(111) face of silicon whose topmost atoms each carry a single chlorine atom, Al atom (in C2H6Al; bonded to 2 C, and to Cl of the surface) of reacted AlMe3 (split into C2H6AlCl (with Cl from the slab, with no bond to the surface) and CH3 (on Si)), coverage 0.87 × 10¹⁴ cm⁻² / HSE06 ΔSCF on r2SCAN+rVV10 geometries (remark: not checked against measurements; other products may be lower) / E_B(Al 2p3/2) − E_B(Al 2p3/2, Al bonded to 3 C in gaseous AlMe3) -0.03 eV
hydrogen-passivated germanium (001) surface with 2×1 periodicity, reaction SiH2Cl2(g) + H* → SiH2Cl* + HCl(g) (exchange with a surface group; the two bonds swap partners) at a surface Ge atom, surface supercell of 2.56 nm² / r2SCAN+rVV10 (remark: not checked against measurements) / activation barrier from the adsorbed state 1.67 eV / E_TS relative to separated reactants 1.38 eV / backward barrier from the adsorbed products 1.10 eV / max(E_j − E_i) over all states i and later states j of the reaction path, including the desorbed state 1.67 eV